Simulation summary

r2SCAN+rVV10 gives PaLi3Se4 (I-43m) a density of 5.40 g/cm³ and a cohesive energy of 4.30 eV/atom.

GGA-PBE gives InAgP2Se6 (P-31c) a density of 4.45 g/cm³, an energy above competing phases of -21 meV/atom and a cohesive energy of 2.99 eV/atom.

r2SCAN+rVV10 predicts that UAgRbSe3 (Cmcm) has a density of 6.50 g/cm³ and a cohesive energy of 4.30 eV/atom.

GGA-PBEsol predicts that Al7Zn (Fm-3m) has a density of 3.31 g/cm³ and a states at Fermi level of 0.31 per eV per atom.

HSE06+D3 predicts that Ti2Br (R-3m) has a density of 5.37 g/cm³ and an energy above competing phases of 427 meV/atom.

r²SCAN gives SmLaSb (P4/nmm) a density of 7.08 g/cm³, an energy above competing phases of 15 meV/atom and a states at Fermi level of 0.72 per eV per atom.

r2SCAN+rVV10 gives Mn2PN3 (Cmc21) a density of 4.65 g/cm³, an energy above competing phases of -139 meV/atom and a cohesive energy of 4.87 eV/atom.

r²SCAN predicts that Ti2Al5Si (P4/mmm) has a density of 3.53 g/cm³, an energy above competing phases of 12 meV/atom, a cohesive energy of 4.42 eV/atom and a states at Fermi level of 0.28 per eV per atom.